Calculated properties

Within PBE, monoclinic In2PtBi2 (space group C2/c) (biaxial ε∥ = +2.4%, (001) plane) is found to have a volume of 26.9 Å³/atom. monoclinic Cs2PNO6 (space group Pm) (biaxial ε∥ = +2%, (100) plane) was studied in PBEsol, where its volume equals 22.7 Å³/atom. monoclinic NiSnNb2O8 (space group C2/m) was studied in PET-OMat-S (machine-learned potential), where its volume equals 14.2 Å³/atom. Within PBEsol, monoclinic CsReN2F2 (space group C2/c) (under uniaxial strain of -1% in the [100] direction) is found to have a volume of 18.6 Å³/atom.